crystal & space group & case & functional & remark & result \\
\hline
amorphous Ga$_2$O$_3$ & - & Ga atom (neighbours O at 1.86, 1.99, 2.02 and 2.03 Å; nearest metal Ga at 2.92 Å; 1.67 Å from the defect) with the most spin in its sphere at an O vacancy holding one H (charge 0; as H on metal; the missing O was bonded to 3 Ga; nearest metals Ga at 1.5 Å, Ga at 1.7 Å, Ga at 2.7 Å, Ga at 2.8 Å and Ga at 3.4 Å) & HSE06 on r2SCAN geometries & not checked against measurements; a learned potential made the glass; this method's Ga and In couplings were 30 to 70% too small in two measured radicals; the isotropic part lacks core polarization; this form is never the stable one in HSE06 & ⁶⁹Ga isotropic hyperfine coupling constant 2502 MHz; principal value of A(⁶⁹Ga) with the smallest magnitude 2434 MHz; principal value of A(⁶⁹Ga) with the second-largest magnitude 2435 MHz; principal ⁶⁹Ga hyperfine coupling constant of largest magnitude 2639 MHz \\
MoO$_2$F$_2$ adsorbed on the Mo(110) surface precovered with 10.7 × 10^14 Si atoms/cm² & - & slab cell with a surface area of 1.12 nm² & RPBE//rev-vdW-DF2 & the same calculation in rev-vdW-DF2 missed its lab check on clean surfaces; the surface itself rearranges; an adsorbed state may be short-lived; it may split as it lands & ΔΔE_ads vs. clean surface (positive = weaker binding) 1.38 eV \\
sapphire (Al$_2$O$_3$) & - & substitutional Tc on the Al site, charge +3, spin 1/2, about C1 symmetry, nucleus: Tc with 6 O at 1.76 to 1.97 Å, part of the defect and with the most spin & HSE06 & transition-metal guests' couplings missed their lab check; the orbital term is left out, and may be large & ⁹⁹Tc dipolar hyperfine constant b (A∥ = a + 2b) -135 MHz \\
uncovered (110) face of tantalum & - & surface Ta atom (bonded to H and 10 Ta; level with the adsorbate-free surface's top heavy atom; one of 2 alike) beside reacted SiH2Cl2 (split into SiH (on Ta), H (on Ta) and 2 × Cl (on Ta)), at a coverage of 0.81/nm² & r2SCAN+rVV10 & other products may be lower & Ta-H bond distance 2.03 angstrom; shortest Ta–Ta bond 2.76 angstrom; largest bonded Ta–Ta distance 3.33 angstrom \\
H-covered InP(001)-2×2 & - & neutral O atom on P's site, one H on each dimer, 1.39 nm² cell & r2SCAN+rVV10 & this method missed its lab check & segregation energy from the ninth to the third atomic layer (negative if favourable) -0.60 eV; segregation energy from the ninth to the fifth atomic layer (negative if favorable) -0.07 eV; E$_{seg}$ (atomic layer 9 → 7, negative = favorable) -0.11 eV \\
interstitial H near the interface of amorphous La2O3 on amorphous SiO2 & - & 3.5 Å into the amorphous SiO2 from interface 2, bonded to 1 O at charge +1, bonded to 1 Si at charge -1, Fermi level at the VBM of amorphous La2O3, against H2 molecules & HSE06 & one site in one model; includes a wider rearrangement of the stack; not checked against measurements & E$_{form}$(q = +1) -2.52 eV \\
one vanadium atom on free-standing monolayer 1H-MoSe$_2$ with one molybdenum vacancy & - & - & r2SCAN+rVV10 & not checked against measurements; leaving the opening costs more & penetration barrier through the sheet from the most stable site 5.76 eV \\
gaseous ScCp2 & - & name: bis(cyclopentadienyl)scandium & G0W0@ωB97X-D3(BJ)//ωB97X-D3(BJ) & not checked against measurements & binding energy of occupied level 13, counted from the highest, with levels of like energy grouped 36.5 eV \\
α-cristobalite SiO$_2$(101) with 4.9 Q³ silanols/nm² & - & N atom (in CuH3N2; bonded to 2 H and N; donating an H bond to O) of the adsorbed product of the step O-Cu(hfac)* + N2H4 → O-Cu(NHNH2)* + Hhfac (earlier: Cu(hfac)2 binds at O-H and loses hfac as Hhfac), at a coverage of 0.61/nm² & r2SCAN ΔSCF on r2SCAN+rVV10 geometries & its lab check passed, but had no case like this; the product may have lower forms & N 1s binding energy (referenced to the vacuum level of the adsorbate-free surface, calibrated to one measured line) 406.30 eV \\
monoclinic HfO$_2$ & - & substitutional La on the Hf site adjacent to interstitial Cu, spin magnetic moments of 1 and 0 μB in charge states +1 and 0, respectively & HISS & one vibration describes it poorly; such barriers missed their lab check, and real ones can be far lower & classical barrier to electron trapping by the defect in charge state +1, from configuration-coordinate curves 1.50 eV; activation barrier for capture of an electron at charge +1, Marcus model 0.38 eV \\
cubic TaC & Fm$\bar{3}$m & gallium impurity atoms dissolved, chemical potentials bounded by the elemental phases or spontaneous vacancy formation, competing compounds not considered & optB86b-vdW on r2SCAN geometries & not checked against measurements & equilibrium interstitial diffusion activation energy Q in the Ta-rich limit, measured from its lowest-energy site 8.35 eV; equilibrium interstitial diffusion activation energy Q in the C-rich limit, measured from its lowest-energy site 8.95 eV \\
Rh & Fm-3m & solute Co on the (111) surface, unreconstructed, with the B step (close-packed, with a triangular microfacet), on the vicinal (332) surface with terraces 12.3 Å wide, one Co per 8.0 Å of step, with Co as an adatom on the terrace, in an hcp hollow & RPBE on rescaled PBEsol geometries & - & Co site moment, m(Co) 2.1 Bohr magnetons \\
solid Cu(hfac)2 & - & crystalline molecular solid, P$\bar{1}$ symmetry, primitive-cell Z = 1 & r2SCAN+rVV10//rev-vdW-DF2 & the same calculation in rev-vdW-DF2 missed its lab check on differences between like compounds; melting and decomposition are ignored; a very soft mode may overstate the entropy and pressure & log10 VP (Pa, 100 °C) -0.5 \\
β-Ga$_2$O$_3$ (space group C2/m) doped with 6.3×10²⁰ cm⁻³ B substituting for 1.67% of the Ga & - & periodically repeated neutral dopants, site with 4 O neighbors and point symmetry m, r2SCAN lattice constants of the pristine host, no SOC & LAK on r2SCAN geometries & not checked against measurements; another form is close in energy, and other methods may prefer it & root-mean-square matrix element for electron scattering by dopants, multiplied by the cell volume, at wavevector transfer 0.56 Å⁻¹ and 0.92 eV from the band edge 65 eV Å³ \\
cubic ordered ZnSe$_{0.25}$S$_{0.75}$ & P$\bar{4}$3m & substitutional Be on the Zn site, ordered alloy & DD-RSH-CAM & - & only thermodynamically stable charge state 0.00 e \\
H-free amorphous silicon oxycarbide (9% C) with one extra Sn atom & - & defect charge 0, energetically preferred site of each cell, arithmetic mean over cells & PBEsol on r2SCAN geometries & not checked against measurements; the glass is a bond-switching model & solution energy referenced to bulk Sn 1.26 eV; solution energy (atomic Sn reference) -2.31 eV \\
Ag-doped Σ3 (112)[1$\bar{1}$0] symmetric tilt grain boundary of fcc Ir & - & 1 solute atom per 0.72 nm² & RPBE & only its sign in r2SCAN was checked against measurements & Rice-Wang ΔW$_{sep}$ per solute, no solute migration to a better surface site after cleavage (< 0 embrittling) -0.49 eV \\
HF/Ge(100) at a coverage of 3.1 HF per nm² (starting from the clean p(2×2) buckled-dimer surface) & - & recoil ejection of F from the surface, outward normal impulse on an outermost fluorine atom bound to 1 surface germanium atom, recoil energy 5.242 eV, one trajectory in a 1.28 nm² simulation cell at 0 K & r2SCAN molecular dynamics & - & sphere-integrated magnetic moment on the F after 7.74 fs 0.00 Bohr magnetons; sphere-integrated magnetic moment on the F after 16.64 fs 0.00 Bohr magnetons; sphere-integrated magnetic moment on the F after 27.14 fs 0.36 Bohr magnetons; sphere-integrated magnetic moment on the F after 40.64 fs 0.48 Bohr magnetons; sphere-integrated magnetic moment on the F after 57.14 fs 0.54 Bohr magnetons \\
the reaction Ta(CH3OH)(CH3O)4(NH)* → Ta(CH3O)4(NH)* + CH3OH* on N-terminated ε-TaN(10-11) & - & - & r2SCAN+rVV10//rev-vdW-DF2 & the same calculation in rev-vdW-DF2 missed its lab check; an earlier saddle may be higher; no saddle was found on the path & barrier along the proposed path, relative to the adsorbed reactant 0.02 eV \\
amorphous In-Ga-Zn-O (In:Ga:Zn = 3:2:1) & - & O atom (bonded to 2 In and 1 Ga; to 3 In and 1 Ga without the defect; 3.02 Å from the defect) at an O vacancy holding one H (charge -1; as H on metal; the missing O was bonded to 4 In; nearest metals In at 1.9 Å, In at 2.1 Å, In at 2.4 Å, In at 2.9 Å and Ga at 3.5 Å) & r2SCAN & such values missed their lab check; a learned potential made the glass; it may ionize in a larger cell; metals trap two of the electrons, and in HSE06 such forms are almost never as stable as charge +1 & electric quadrupole coupling constant C_Q of the O-17 nucleus 2.70 MHz; EFG asymmetry parameter η 0.70 \\
alpha-As2Te3 & C2/m & Ag on As's site, on the 4i site with 6 Te neighbours at a mean 2.87 Å & r2SCAN+rVV10 & this charge state isn't settled & Bader charge of the Ag atom in charge state 0 0.16 e; Bader charge of the Ag atom in charge state -1 0.14 e; Bader charge of the Ag atom in charge state -2 0.14 e \\
Aurivillius-phase SrBi$_2$Ta$_2$O$_9$ & Cmc2$_1$ & substitutional Cr on the Ta site & HSE06 & less sure for a partly filled d or f shell; the host's gap is unsure; this method missed its lab check & (+/0) thermodynamic transition level above the valence band edge 0.65 eV; (+/0) thermodynamic transition level below the conduction band edge 3.11 eV \\
monoclinic ZrO2 & P21/c & Ga on Zr's site next to Ge on Zr's site, charge -3, atom: Ga with 6 O at 1.93 to 2.31 Å, part of the defect & r2SCAN ΔSCF & such values missed their lab check, which had only other elements & Ga 2p XPS chemical shift vs. Ga on the Zr site (q = -1) -0.46 eV; initial-state contribution to the Ga 2p core-level shift relative to substitutional Ga on the Zr site in charge state -1 -0.45 eV; final-state contribution to the Ga 2p core-level shift relative to Ga on the Zr site in charge state -1 -0.01 eV \\
AlN & - & substitutional Zr on the Al site adjacent to a native N interstitial, charge +1, spin 1/2, about C1 symmetry, nucleus: N with 1 N at 1.34 Å, 2 Al at 1.87 to 1.91 Å and 1 Zr at 2.16 Å, part of the defect, 1.34 Å from the atom with the most spin & r2SCAN on HSE06 geometries & in a test radical the isotropic part was over 25% off the all-electron value & ¹⁴N Fermi contact hyperfine constant 14.1 MHz; ¹⁴N dipolar HFCC A$_{dip}$ (A∥ = A$_{iso}$ + 2A_dip) 15.0 MHz \\
diamond (Fd-3m) with Sb on 3.12% of the C sites (5.5×10²¹ cm⁻³) & - & periodic array of neutral dopants, at the undoped r2SCAN lattice, no spin-orbit coupling & r2SCAN & not checked against measurements & number of free electrons per dopant atom 1 \\
aqueous-phase scission of the gallium–nitrogen bond in GaCl$_2$(H$_2$O)-NH$_2$ (a molecular model for GaN) by HCl & - & reactants plus 3 explicit H2O, preformed etchant complex conc. 1 M, incoming group attaches to the metal first & ωB97M-V/SMD//B3LYP-D4 & this method missed its lab check; includes the metal's uptake of water; the metal may hold too few waters & G$_{rel}$ of the 1st TS (forming Ga–Cl bond, 25 °C, zero at separated reactants) 6.5 kJ mol⁻¹; ΔG(separated reactants → TS2) for Ga–N bond cleavage with transfer of hydrogen at 25 °C 27.7 kJ mol⁻¹ \\
Si(100)-2×1 with the dangling bond of every dimer atom saturated by one H & - & etch step (*Si)2(*SiH)Si• + ClF3(g) → (*Si)2(*SiH)SiF + ClF2(g) (the dangling bond taking F from ClF3), A$_{cell}$ = 1.18 nm² & r2SCAN+rVV10 & a structure isn't fully relaxed; its k-points omit Γ, so the gap may be too wide & position of the slab's highest occupied electronic level after the step and loss of any gaseous product (vacuum level set to zero) -5.44 eV; slab LUMO energy vs. vacuum after reaction, with any gas-phase product removed -3.79 eV \\
aqueous cleavage of the Si-As bond of SiH2(OH)-AsH2 (a cluster model of arsenic-doped silicon) by OH⁻ with N(CH3)4⁺ & - & reactants plus 3 explicit H2O, preformed etchant complex conc. 1 M, associative mechanism & r2SCAN-D4/SMD//B3LYP-D4 & this method missed its lab check; in ωB97M-V/SMD it lies below a neighboring minimum, so is no barrier from that side & Gibbs energy at 25 °C of the second transition state, where the silicon–arsenic bond breaks, referenced to infinitely separated reactants -5.9 kJ mol⁻¹ \\
cubic PtAl$_2$ & Fm$\bar{3}$m & vacancy-mediated Sn diffusion, substitutional on the Al site, paired with V_Al & r2SCAN & not checked against measurements & solute–vacancy binding energy (positive = attractive) 0.25 eV \\
uncovered (111) face of nickel & - & N atom (in C6H18N3Ti; bonded to 2 C and Ti; one of 2 alike) of the adsorbed product of the step Ti(NMe2)4 → Ti(NMe2)3* + NMe2*, at a coverage of 1.20/nm² & PBEsol ΔSCF on r2SCAN+rVV10 geometries & its lab check passed, but had no case like this; the product may have lower forms; the hole is probably overscreened in this small cell & N 1s BE (vs. E$_F$, one-point calibration to experiment) 397.96 eV \\
zircon (ZrSiO$_4$) & - & O vacancy defect, charge +1, spin 1/2, about Cs symmetry, nucleus: Zr with 7 O at 2.08 to 2.23 Å, 3.13 Å from the atom with the most spin & HSE06 & this charge is never the stable one; the isotropic part is numerically unsure by about 3 MHz; the isotropic part lacks core polarization & a$_{iso}$(⁹¹Zr) 6.46 MHz \\
TS2, H$_3$O⁺-mediated aqueous hydrolysis of Si-N in the cluster Si(NH$_2$)$_3$-NH$_2$ (silicon nitride model) & - & 1 further explicit water, etchant at 1 mol/L, associative path; at this point: 2 H transfers & ωB97M-V/SMD//B3LYP-D4 & - & Si-N WBO (bond to leaving group) 0.43; IAO-derived charge of the silicon center 1.73 e; IAO charge on the leaving N -0.77 e \\